{"formula": "Zr2SSe3", "sg": "Cm", "case": "sheet, 2 layers", "xc": "LDA", "calculated lowest direct bandgap [eV]": 0.479}